{"compound": "Cr1 Cu1 Se2", "space_group": "No. 160", "system": "(11-20) surface, 5.5 Å film", "method": "r2SCAN", "work function Φ [eV]": 5.18}
{"compound": "CrB-type NbB", "space_group": "Cmcm", "system": "Se substituting for B, 1 in 14", "method": "r²SCAN+SOC", "electronic DOS in a window of about ±0.4 eV centered on the Fermi energy [states/eV per atom]": 0.297}